Simulation summary

- gaseous GaH3(NMe3), name: trihydrido(trimethylamine)gallium: binary-encounter-Bethe (BEB) theory on Hartree-Fock orbitals with an ωB97M-V threshold (remark: not checked against measurements) total cross section for ionization by electron impact at 70 eV 14.4 Å², total cross section for ionization by electron impact at 100 eV 14.0 Å², total cross section for ionization by electron impact at 200 eV 11.3 Å², total cross section for ionization by electron impact at 500 eV 6.78 Å², total cross section for ionization by electron impact at 1000 eV 4.20 Å²
- gaseous dmap, name: 1-dimethylamino-2-propoxyl radical: binary-encounter-Bethe (BEB) theory on Hartree-Fock orbitals with an ωB97M-V threshold (remark: not checked against measurements) total cross section for ionization by electron impact at 70 eV 16.0 Å², total cross section for ionization by electron impact at 100 eV 15.9 Å², total cross section for ionization by electron impact at 200 eV 12.9 Å², total cross section for ionization by electron impact at 500 eV 7.70 Å², total cross section for ionization by electron impact at 1000 eV 4.70 Å²
- gaseous ZnMe(GeH3), name: (germyl)(methyl)zinc: binary-encounter-Bethe (BEB) theory on Hartree-Fock orbitals with an ωB97M-V threshold (remark: not checked against measurements) total cross section for ionization by electron impact at 70 eV 10.6 Å², total cross section for ionization by electron impact at 100 eV 10.1 Å², total cross section for ionization by electron impact at 200 eV 7.97 Å², total cross section for ionization by electron impact at 500 eV 4.82 Å², total cross section for ionization by electron impact at 1000 eV 3.00 Å²
- gaseous HfCp2H2, name: bis(cyclopentadienyl)dihydridohafnium: binary-encounter-Bethe (BEB) theory on Hartree-Fock orbitals with an ωB97M-V threshold (remark: not checked against measurements; Hartree-Fock's electronic state may differ from DFT's) total cross section for ionization by electron impact at 70 eV 26.3 Å², total cross section for ionization by electron impact at 100 eV 25.4 Å², total cross section for ionization by electron impact at 200 eV 20.0 Å², total cross section for ionization by electron impact at 500 eV 11.7 Å², total cross section for ionization by electron impact at 1000 eV 7.06 Å²
- gaseous SiH(OH)2, name: hydridodihydroxosilicon: binary-encounter-Bethe (BEB) theory on Hartree-Fock orbitals with an ωB97M-V threshold (remark: not checked against measurements) total cross section for ionization by electron impact at 70 eV 6.65 Å², total cross section for ionization by electron impact at 100 eV 6.63 Å², total cross section for ionization by electron impact at 200 eV 5.46 Å², total cross section for ionization by electron impact at 500 eV 3.30 Å², total cross section for ionization by electron impact at 1000 eV 2.02 Å²
- gaseous OsBr, name: osmium monobromide: binary-encounter-Bethe (BEB) theory on Hartree-Fock orbitals with an ωB97M-V threshold (remark: not checked against measurements; its ionization threshold is unsure; Hartree-Fock's electronic state may differ from DFT's) total cross section for ionization by electron impact at 70 eV 10.0 Å², total cross section for ionization by electron impact at 100 eV 9.50 Å², total cross section for ionization by electron impact at 200 eV 7.32 Å², total cross section for ionization by electron impact at 500 eV 4.22 Å², total cross section for ionization by electron impact at 1000 eV 2.54 Å²
- gaseous Si(CH2tBu)(OMe)3, name: trimethoxy(neopentyl)silane: binary-encounter-Bethe (BEB) theory on Hartree-Fock orbitals with an ωB97M-V threshold (remark: not checked against measurements) total cross section for ionization by electron impact at 70 eV 27.7 Å², total cross section for ionization by electron impact at 100 eV 27.5 Å², total cross section for ionization by electron impact at 200 eV 22.4 Å², total cross section for ionization by electron impact at 500 eV 13.3 Å², total cross section for ionization by electron impact at 1000 eV 8.14 Å²
- gaseous MgEt(NH2), name: amido(ethyl)magnesium: binary-encounter-Bethe (BEB) theory on Hartree-Fock orbitals with an ωB97M-V threshold (remark: not checked against measurements) total cross section for ionization by electron impact at 70 eV 11.6 Å², total cross section for ionization by electron impact at 100 eV 11.1 Å², total cross section for ionization by electron impact at 200 eV 8.53 Å², total cross section for ionization by electron impact at 500 eV 4.89 Å², total cross section for ionization by electron impact at 1000 eV 2.94 Å²
- gaseous In(OMe), name: methoxoindium: binary-encounter-Bethe (BEB) theory on Hartree-Fock orbitals with an ωB97M-V threshold (remark: not checked against measurements) total cross section for ionization by electron impact at 70 eV 8.76 Å², total cross section for ionization by electron impact at 100 eV 8.66 Å², total cross section for ionization by electron impact at 200 eV 7.17 Å², total cross section for ionization by electron impact at 500 eV 4.43 Å², total cross section for ionization by electron impact at 1000 eV 2.75 Å²
- gaseous VMe3, name: trimethylvanadium: binary-encounter-Bethe (BEB) theory on Hartree-Fock orbitals with an ωB97M-V threshold (remark: not checked against measurements; Hartree-Fock's electronic state may differ from DFT's) total cross section for ionization by electron impact at 70 eV 13.4 Å², total cross section for ionization by electron impact at 100 eV 13.0 Å², total cross section for ionization by electron impact at 200 eV 10.3 Å², total cross section for ionization by electron impact at 500 eV 6.07 Å², total cross section for ionization by electron impact at 1000 eV 3.69 Å²
- gaseous BFBr, name: bromofluoroboron: binary-encounter-Bethe (BEB) theory on Hartree-Fock orbitals with an ωB97M-V threshold (remark: not checked against measurements) total cross section for ionization by electron impact at 70 eV 6.36 Å², total cross section for ionization by electron impact at 100 eV 6.18 Å², total cross section for ionization by electron impact at 200 eV 4.93 Å², total cross section for ionization by electron impact at 500 eV 2.93 Å², total cross section for ionization by electron impact at 1000 eV 1.79 Å²
- gaseous ZnMe(OiPr), name: isopropoxo(methyl)zinc: binary-encounter-Bethe (BEB) theory on Hartree-Fock orbitals with an ωB97M-V threshold (remark: not checked against measurements) total cross section for ionization by electron impact at 70 eV 15.0 Å², total cross section for ionization by electron impact at 100 eV 14.9 Å², total cross section for ionization by electron impact at 200 eV 12.4 Å², total cross section for ionization by electron impact at 500 eV 7.66 Å², total cross section for ionization by electron impact at 1000 eV 4.78 Å²
- gaseous Mg(vinyl)Cl, name: chloro(vinyl)magnesium: binary-encounter-Bethe (BEB) theory on Hartree-Fock orbitals with an ωB97M-V threshold (remark: not checked against measurements) total cross section for ionization by electron impact at 70 eV 10.8 Å², total cross section for ionization by electron impact at 100 eV 10.2 Å², total cross section for ionization by electron impact at 200 eV 7.78 Å², total cross section for ionization by electron impact at 500 eV 4.42 Å², total cross section for ionization by electron impact at 1000 eV 2.64 Å²
- gaseous Te(vinyl), name: vinyltellurium: binary-encounter-Bethe (BEB) theory on Hartree-Fock orbitals with an ωB97M-V threshold (remark: not checked against measurements) total cross section for ionization by electron impact at 70 eV 10.0 Å², total cross section for ionization by electron impact at 100 eV 9.31 Å², total cross section for ionization by electron impact at 200 eV 6.93 Å², total cross section for ionization by electron impact at 500 eV 3.88 Å², total cross section for ionization by electron impact at 1000 eV 2.31 Å²
- gaseous GaCl2, name: gallium dichloride: binary-encounter-Bethe (BEB) theory on Hartree-Fock orbitals with an ωB97M-V threshold (remark: not checked against measurements) total cross section for ionization by electron impact at 70 eV 9.04 Å², total cross section for ionization by electron impact at 100 eV 8.71 Å², total cross section for ionization by electron impact at 200 eV 6.89 Å², total cross section for ionization by electron impact at 500 eV 4.14 Å², total cross section for ionization by electron impact at 1000 eV 2.57 Å²
- gaseous InMe2(OSiMe3), name: dimethyl(trimethylsiloxo)indium: binary-encounter-Bethe (BEB) theory on Hartree-Fock orbitals with an ωB97M-V threshold (remark: not checked against measurements) total cross section for ionization by electron impact at 70 eV 22.9 Å², total cross section for ionization by electron impact at 100 eV 22.5 Å², total cross section for ionization by electron impact at 200 eV 18.0 Å², total cross section for ionization by electron impact at 500 eV 10.7 Å², total cross section for ionization by electron impact at 1000 eV 6.55 Å²
- gaseous InMe2(iBu), name: isobutyldimethylindium: binary-encounter-Bethe (BEB) theory on Hartree-Fock orbitals with an ωB97M-V threshold (remark: not checked against measurements) total cross section for ionization by electron impact at 70 eV 21.0 Å², total cross section for ionization by electron impact at 100 eV 20.5 Å², total cross section for ionization by electron impact at 200 eV 16.3 Å², total cross section for ionization by electron impact at 500 eV 9.66 Å², total cross section for ionization by electron impact at 1000 eV 5.89 Å²
- gaseous GaH2(SiMe3), name: dihydrido(trimethylsilyl)gallium: binary-encounter-Bethe (BEB) theory on Hartree-Fock orbitals with an ωB97M-V threshold (remark: not checked against measurements) total cross section for ionization by electron impact at 70 eV 16.0 Å², total cross section for ionization by electron impact at 100 eV 15.3 Å², total cross section for ionization by electron impact at 200 eV 12.0 Å², total cross section for ionization by electron impact at 500 eV 7.05 Å², total cross section for ionization by electron impact at 1000 eV 4.32 Å²
- gaseous ZrCl4(SMe2), name: tetrachloro(dimethyl sulfide)zirconium: binary-encounter-Bethe (BEB) theory on Hartree-Fock orbitals with an ωB97M-V threshold (remark: not checked against measurements; Hartree-Fock's electronic state may differ from DFT's) total cross section for ionization by electron impact at 70 eV 24.3 Å², total cross section for ionization by electron impact at 100 eV 23.5 Å², total cross section for ionization by electron impact at 200 eV 18.4 Å², total cross section for ionization by electron impact at 500 eV 10.6 Å², total cross section for ionization by electron impact at 1000 eV 6.39 Å²
- gaseous InMe2(CH2SiMe3), name: dimethyl(trimethylsilylmethyl)indium: binary-encounter-Bethe (BEB) theory on Hartree-Fock orbitals with an ωB97M-V threshold (remark: not checked against measurements) total cross section for ionization by electron impact at 70 eV 24.7 Å², total cross section for ionization by electron impact at 100 eV 23.9 Å², total cross section for ionization by electron impact at 200 eV 18.9 Å², total cross section for ionization by electron impact at 500 eV 11.1 Å², total cross section for ionization by electron impact at 1000 eV 6.73 Å²
- gaseous GaI, name: gallium monoiodide: binary-encounter-Bethe (BEB) theory on Hartree-Fock orbitals with an ωB97M-V threshold (remark: not checked against measurements) total cross section for ionization by electron impact at 70 eV 8.84 Å², total cross section for ionization by electron impact at 100 eV 8.08 Å², total cross section for ionization by electron impact at 200 eV 5.99 Å², total cross section for ionization by electron impact at 500 eV 3.48 Å², total cross section for ionization by electron impact at 1000 eV 2.14 Å²
- gaseous ZnF, name: zinc monofluoride: binary-encounter-Bethe (BEB) theory on Hartree-Fock orbitals with an ωB97M-V threshold (remark: not checked against measurements) total cross section for ionization by electron impact at 70 eV 3.76 Å², total cross section for ionization by electron impact at 100 eV 3.91 Å², total cross section for ionization by electron impact at 200 eV 3.60 Å², total cross section for ionization by electron impact at 500 eV 2.52 Å², total cross section for ionization by electron impact at 1000 eV 1.68 Å²
- gaseous SnH2(OMe)2, name: dihydridodimethoxotin: binary-encounter-Bethe (BEB) theory on Hartree-Fock orbitals with an ωB97M-V threshold (remark: not checked against measurements) total cross section for ionization by electron impact at 70 eV 13.0 Å², total cross section for ionization by electron impact at 100 eV 12.8 Å², total cross section for ionization by electron impact at 200 eV 10.3 Å², total cross section for ionization by electron impact at 500 eV 6.15 Å², total cross section for ionization by electron impact at 1000 eV 3.74 Å²
- gaseous GaMe2(OSiH3), name: dimethyl(siloxo)gallium: binary-encounter-Bethe (BEB) theory on Hartree-Fock orbitals with an ωB97M-V threshold (remark: not checked against measurements) total cross section for ionization by electron impact at 70 eV 13.9 Å², total cross section for ionization by electron impact at 100 eV 13.6 Å², total cross section for ionization by electron impact at 200 eV 11.0 Å², total cross section for ionization by electron impact at 500 eV 6.62 Å², total cross section for ionization by electron impact at 1000 eV 4.10 Å²
- gaseous AlMe3(py), name: trimethyl(pyridine)aluminium: binary-encounter-Bethe (BEB) theory on Hartree-Fock orbitals with an ωB97M-V threshold (remark: not checked against measurements) total cross section for ionization by electron impact at 70 eV 24.0 Å², total cross section for ionization by electron impact at 100 eV 23.2 Å², total cross section for ionization by electron impact at 200 eV 18.2 Å², total cross section for ionization by electron impact at 500 eV 10.6 Å², total cross section for ionization by electron impact at 1000 eV 6.40 Å²
- gaseous Hmmp, name: 1-methoxy-2-methyl-2-propanol: binary-encounter-Bethe (BEB) theory on Hartree-Fock orbitals with an ωB97M-V threshold (remark: not checked against measurements) total cross section for ionization by electron impact at 70 eV 15.7 Å², total cross section for ionization by electron impact at 100 eV 15.7 Å², total cross section for ionization by electron impact at 200 eV 12.9 Å², total cross section for ionization by electron impact at 500 eV 7.74 Å², total cross section for ionization by electron impact at 1000 eV 4.74 Å²
- gaseous W(O)Me2, name: dimethyloxotungsten: binary-encounter-Bethe (BEB) theory on Hartree-Fock orbitals with an ωB97M-V threshold (remark: not checked against measurements; Hartree-Fock's electronic state may differ from DFT's; a ground state's spin is unsure) total cross section for ionization by electron impact at 70 eV 12.2 Å², total cross section for ionization by electron impact at 100 eV 12.0 Å², total cross section for ionization by electron impact at 200 eV 9.62 Å², total cross section for ionization by electron impact at 500 eV 5.72 Å², total cross section for ionization by electron impact at 1000 eV 3.48 Å²
- gaseous MoF2(NH2), name: amidodifluoromolybdenum: binary-encounter-Bethe (BEB) theory on Hartree-Fock orbitals with an ωB97M-V threshold (remark: not checked against measurements; Hartree-Fock's electronic state may differ from DFT's) total cross section for ionization by electron impact at 70 eV 8.25 Å², total cross section for ionization by electron impact at 100 eV 8.54 Å², total cross section for ionization by electron impact at 200 eV 7.46 Å², total cross section for ionization by electron impact at 500 eV 4.74 Å², total cross section for ionization by electron impact at 1000 eV 2.97 Å²
- gaseous OsH4, name: osmium tetrahydride: binary-encounter-Bethe (BEB) theory on Hartree-Fock orbitals with an ωB97M-V threshold (remark: not checked against measurements; Hartree-Fock's electronic state may differ from DFT's) total cross section for ionization by electron impact at 70 eV 8.18 Å², total cross section for ionization by electron impact at 100 eV 7.82 Å², total cross section for ionization by electron impact at 200 eV 6.12 Å², total cross section for ionization by electron impact at 500 eV 3.57 Å², total cross section for ionization by electron impact at 1000 eV 2.16 Å²
- gaseous Et2S, name: diethyl sulfide: binary-encounter-Bethe (BEB) theory on Hartree-Fock orbitals with an ωB97M-V threshold (remark: not checked against measurements) total cross section for ionization by electron impact at 70 eV 14.8 Å², total cross section for ionization by electron impact at 100 eV 14.2 Å², total cross section for ionization by electron impact at 200 eV 11.1 Å², total cross section for ionization by electron impact at 500 eV 6.38 Å², total cross section for ionization by electron impact at 1000 eV 3.84 Å²
- gaseous FeCl2(CO)2, name: dicarbonyldichloroiron: binary-encounter-Bethe (BEB) theory on Hartree-Fock orbitals with an ωB97M-V threshold (remark: not checked against measurements; Hartree-Fock's electronic state may differ from DFT's) total cross section for ionization by electron impact at 70 eV 14.0 Å², total cross section for ionization by electron impact at 100 eV 13.9 Å², total cross section for ionization by electron impact at 200 eV 11.6 Å², total cross section for ionization by electron impact at 500 eV 7.16 Å², total cross section for ionization by electron impact at 1000 eV 4.45 Å²
- gaseous ZnEt(NHMe), name: ethyl(methylamido)zinc: binary-encounter-Bethe (BEB) theory on Hartree-Fock orbitals with an ωB97M-V threshold (remark: not checked against measurements) total cross section for ionization by electron impact at 70 eV 13.9 Å², total cross section for ionization by electron impact at 100 eV 13.7 Å², total cross section for ionization by electron impact at 200 eV 11.2 Å², total cross section for ionization by electron impact at 500 eV 6.88 Å², total cross section for ionization by electron impact at 1000 eV 4.29 Å²